Calculations on gaseous ScCl2I⁺ (doublet, cation of: dichloroiodoscandium) with ωB97X-D3(BJ) yield a mode 1 harmonic frequency (6 modes sorted low to high) of 45 cm-1, a mode 2 harmonic frequency (6 modes sorted low to high) of 75 cm-1, a mode 3 harmonic frequency (6 modes sorted low to high) of 79 cm-1, a mode 4 harmonic frequency (6 modes sorted low to high) of 234 cm-1, a mode 5 harmonic frequency (6 modes sorted low to high) of 437 cm-1 and a mode 6 harmonic frequency (6 modes sorted low to high) of 527 cm-1.